formula & symmetry & functional & result \\
\hline
CsCoScF$_{6}$ & C2/m & HSE06 & calculated smallest direct gap 5.10 eV \\
rhombohedral lanthanum oxyfluoride & R-3m & HSE06 & calculated smallest direct gap 5.85 eV; calculated band gap including spin-orbit coupling 5.85 eV \\